First-principles data

A-type La2O3, cobalt substituting for lanthanum (Co_La), net spin moment: 6 μB for charge +2, 5 μB for charge +1 | HISS (remark: the same atoms are lower as another defect; the spin is unsure; a lower electronic state was found; such values missed their lab check) | photoluminescence linewidth at 0 K for recombination of a conduction-band electron with the defect in charge state +2 0.48 eV
C in Fd-3m, Na on C's site, net spin 2 μB at charge +1 and 3 μB at charge 0, in a metastable form at charge +1 | r2SCAN meta-GGA (remark: may be a broken-symmetry spin state; such values missed their lab check) | photoluminescence linewidth at 0 K for recombination of a conduction-band electron with the defect in charge state +1 0.16 eV | PL FWHM (0 K, hole capture, initial charge 0) 0.16 eV
alpha-Al2O3, tantalum substituting for aluminum (Ta_Al), net spin moment: 1 μB for charge +1, 2 μB for charge 0 | HSE06 hybrid DFT (remark: such values missed their lab check) | photoluminescence linewidth at 0 K for recombination of a conduction-band electron with the defect in charge state +1 0.73 eV | PL FWHM (0 K, hole capture, initial charge 0) 0.70 eV
4H-SiC, interstitial hydrogen atom neighboring a carbon vacancy (H_i–V_C), C(k) site, total magnetization 0 μ_B (q = +1) and 1 μ_B (q = 0) | r2SCAN meta-GGA (remark: such values missed their lab check) | photoluminescence linewidth at 0 K for recombination of a conduction-band electron with the defect in charge state +1 0.37 eV | PL FWHM (0 K, hole capture, initial charge 0) 0.39 eV
cubic GaP, native phosphorus interstitial (P_i), N↑ − N↓ equivalent to 0 μB at q = +1 and 1 μB at q = 0, higher-lying local minimum at q = +1 | HSE06 hybrid DFT (remark: such values missed their lab check) | photoluminescence linewidth at 0 K for recombination of a conduction-band electron with the defect in charge state +1 0.12 eV | PL FWHM (0 K, hole capture, initial charge 0) 0.13 eV
cubic Y2O3, bismuth substituting for yttrium (Bi_Y), 6-fold O-coordinated Y site, mean distance 2.28 Å, total magnetic moment 0 μB for q = +2 and 1 μB for q = +1 | HISS (remark: one charge is never the lowest (negative U); such values missed their lab check) | photoluminescence linewidth at 0 K for recombination of a conduction-band electron with the defect in charge state +2 0.74 eV
diamond-cubic Ge in Fd-3m, sulfur substitutional neighboring an aluminum substitutional (S_Ge–Al_Ge), net spin moment: 0 μB for charge +1, 1 μB for charge 0 | DD-r²SCAN (remark: depends on the cell's size; such values missed their lab check) | photoluminescence linewidth at 0 K for recombination of a conduction-band electron with the defect in charge state +1 0.05 eV | PL FWHM (0 K, hole capture, initial charge 0) 0.06 eV
baddeleyite-type HfO2, hafnium vacancy neighboring tungsten substituting for hafnium (V_Hf–W_Hf), net spin moment: 1 μB for charge -1, 0 μB for charge -2 | DD-r²SCAN (remark: one charge is never the lowest (negative U); such values missed their lab check) | photoluminescence linewidth at 0 K for recombination of a conduction-band electron with the defect in charge state -1 0.59 eV